Computed values

[r2SCAN+rVV10] BaLa4Sb5 (Immm): electrons per atom (filled shells, Ba 5p) = 6.0, band centre from the Fermi level (filled shells, Ba 5p) = -12.56 eV, electrons per atom (filled shells, La 5d) = 2.0, electrons per atom (filled shells, La 4f) = 0.1, band centre from the Fermi level (filled shells, La 4f) = -0.70 eV, electrons per atom (filled shells, Sb 5s) = 1.6
[r2SCAN+rVV10] Ba2NiIrSi2 (P-4m2): electrons per atom (filled shells, Ba 5p) = 6.0, band centre from the Fermi level (filled shells, Ba 5p) = -14.05 eV, electrons per atom (filled shells, Ni 3d) = 8.9, band centre from the Fermi level (filled shells, Ni 3d) = -2.50 eV, electrons per atom (filled shells, Ir 5d) = 8.2, band centre from the Fermi level (filled shells, Ir 5d) = -3.75 eV
[r2SCAN] Sr2GaSbO6 (P2_1/c): electrons per atom (filled shells, Sb 5p) = 1.1, band centre from the valence band top (filled shells, Sb 5p) = -4.61 eV, electrons per atom (filled shells, O 2p) = 5.2, band centre from the valence band top (filled shells, O 2p) = -1.98 eV
[r2SCAN] Ni7GaAs2Te2 (I4/mmm): electrons per atom (filled shells, Ni 3d) = 8.9, band centre from the Fermi level (filled shells, Ni 3d) = -2.06 eV, electrons per atom (filled shells, Ga 4s) = 1.3, band centre from the Fermi level (filled shells, Ga 4s) = -7.60 eV, electrons per atom (filled shells, Ga 4p) = 2.6, band centre from the Fermi level (filled shells, Ga 4p) = -4.08 eV
[r2SCAN] BiPdSe (P2_13): electrons per atom (filled shells, Se 4p) = 4.5, band centre from the Fermi level (filled shells, Se 4p) = -3.45 eV
[r2SCAN+rVV10] C16H8Fe3N2O9S2 (P-1): electrons per atom (filled shells, C 2p) = 2.4, band centre from the valence band top (filled shells, C 2p) = -5.80 eV, electrons per atom (filled shells, O 2p) = 4.4, band centre from the valence band top (filled shells, O 2p) = -6.52 eV, electrons per atom (filled shells, S 3p) = 4.5, band centre from the valence band top (filled shells, S 3p) = -2.89 eV
[r2SCAN+rVV10] C16H8Br2F4N2 (P-1): electrons per atom (filled shells, Br 4p) = 4.9, band centre from the valence band top (filled shells, Br 4p) = -2.44 eV, electrons per atom (filled shells, F 2p) = 5.2, band centre from the valence band top (filled shells, F 2p) = -6.23 eV
[r2SCAN] Au9InSn2 (P-1): electrons per atom (filled shells, Au 5d) = 9.7, band centre from the Fermi level (filled shells, Au 5d) = -4.55 eV, electrons per atom (filled shells, In 5s) = 1.3, band centre from the Fermi level (filled shells, In 5s) = -6.17 eV, electrons per atom (filled shells, In 5p) = 2.3, band centre from the Fermi level (filled shells, In 5p) = -4.25 eV
[r2SCAN] Ca2AuSn3 (Fmmm): electrons per atom (filled shells, Au 5d) = 9.7, band centre from the Fermi level (filled shells, Au 5d) = -5.19 eV, electrons per atom (filled shells, Sn 5s) = 1.5, band centre from the Fermi level (filled shells, Sn 5s) = -8.04 eV, electrons per atom (filled shells, Sn 5p) = 3.4, band centre from the Fermi level (filled shells, Sn 5p) = -2.91 eV
[r2SCAN] Zr6Fe2Zn (Immm): electrons per atom (filled shells, Zr 4d) = 3.1, band centre from the Fermi level (filled shells, Zr 4d) = -1.73 eV, electrons per atom (filled shells, Fe 3d) = 6.9, band centre from the Fermi level (filled shells, Fe 3d) = -2.07 eV, electrons per atom (filled shells, Zn 3d) = 9.9, band centre from the Fermi level (filled shells, Zn 3d) = -7.10 eV
[r2SCAN+rVV10] C11H14O3S2 (P21): electrons per atom (filled shells, C 2p) = 2.9, band centre from the valence band top (filled shells, C 2p) = -4.69 eV, electrons per atom (filled shells, H 1s) = 0.7, band centre from the valence band top (filled shells, H 1s) = -5.30 eV, electrons per atom (filled shells, O 2p) = 4.7, band centre from the valence band top (filled shells, O 2p) = -3.62 eV
[r2SCAN] Pr2AuP2O (C2/m): electrons per atom (filled shells, O 2p) = 4.8, band centre from the Fermi level (filled shells, O 2p) = -4.48 eV